formula, theory, remark, BDE at 298 K [kJ/mol], ΔS_rxn at 298 K and 1 bar [J/(mol K)]
gas-phase reaction SiF4(NH2Me) → SiF4 + MeNH2, PBE0-D3(BJ), not checked against measurements, 50.9, 152